Simulation summary

[DD-RSH-CAM] GaAs, point defect F_As (remark: a charge may not be stable): lowest stable charge = -1 e
[HSE06 hybrid DFT] ordered Mg0.125Zn0.875Se (F-43m), point defect Ir_Mg, atomically ordered alloy: lowest stable charge = -1 e
[DD-RSH-CAM] monoclinic As2Se3, point defect Cr_i (remark: a lower state may be missing; the guest may have taken a host atom's site; a further charge may be stable; this method missed its lab check): lowest stable charge = -2 e
[HSE06 hybrid DFT] ordered Ga0.25Al0.75P (P-43m), vanadium incorporated on the aluminum sublattice, atomically ordered alloy (remark: this method missed its lab check): lowest stable charge = -1 e
[DD-RSH-CAM] YAl3N4 (Cm), point defect As_Y, atomically ordered alloy (remark: a charge may not be stable): lowest stable charge = -2 e
[r²SCAN+rVV10 with HSE06 band edges] 3R-MoS2 (R3m), point defect Sc_Mo (remark: a charge may not be stable; this method missed its lab check): lowest stable charge = -3 e
[HSE06 hybrid DFT] ordered ZnSe0.25S0.75 (P-43m), point defect As_S, atomically ordered alloy (remark: not checked against measurements): lowest stable charge = -1 e
[DD-RSH-CAM] ordered GeSe0.25S0.75 (P-1), point defect W_Ge, ordered alloy, Wyckoff position 2i, coordinated by 3 S at an average distance of 2.44 Å (remark: a charge may not be stable): lowest stable charge = -2 e
[HSE06 hybrid DFT] rhombohedral BaTiO3, point defect Zn_Ba: lowest stable charge = 0.00 e
[HSE06 hybrid DFT] ordered Hf0.5Zr0.5O2 (P-1), point defect Au_i, atomically ordered alloy (remark: a further charge may be stable; a lower state may be missing; the carriers may be the host's own; a charge may not be stable; this method missed its lab check): lowest stable charge = -1 e
[r²SCAN with HSE06 band edges] cubic Y2O3 (Ia-3), Au on Y's site, on the 24d site with 6 O neighbours at a mean 2.28 Å (remark: the carriers may be the host's own; a charge may not be stable; a further charge may be stable): lowest stable charge = -4 e
[HSE06 hybrid DFT] greenockite (CdS), point defect Pd_i (remark: a lower state may be missing; a further charge may be stable; this method missed its lab check): lowest stable charge = 0.00 e